{"compound": "Zn3CdSe4", "space_group": "P-43m", "method": "HSE06", "remark": "doubtful: it includes the strain energy of another functional's geometry", "alloy formation enthalpy from the F-43m parent compounds ZnSe and CdSe [meV atom⁻¹]": 12.10}
{"compound": "In2AlGaTe3Se", "space_group": "Cm", "method": "PBEsol", "ΔE_f [eV/atom]": -0.34}